| formula | space group | functional | remark | hole conductivity effective mass (directional harmonic mean) [m_0] |
|---|---|---|---|---|
| monoclinic TlAsF4 | No. 5 | r²SCAN | doubtful | 2.783 |